{"compound": "WSe₂", "system": "PKA on the W sublattice, 2H, bonded to 6 Se, 150-atom periodic cell, 0 K, lattice optimised with r2SCAN+rVV10, four-index PKA direction [0.69 0.31 -1 -0.51], 31° from the closest bond, path 1.3 Å from the Se atom lying 2.2 Å ahead", "method": "r²SCAN molecular dynamics", "peak kinetic energy of any non-PKA atom (27.1 eV recoil) [eV]": 8.9, "peak kinetic energy of any non-PKA atom (29.7 eV recoil) [eV]": 9.8}
{"compound": "fluorine at the Σ5 (001) twist grain boundary in face-centered cubic copper", "system": "1 solute atom per 0.64 nm²", "method": "RPBE", "remark": "only its sign in r2SCAN was checked against measurements", "Rice-Wang change in work of separation per solute atom, solute left in its as-cleaved position (negative if embrittling) [eV]": -1.43}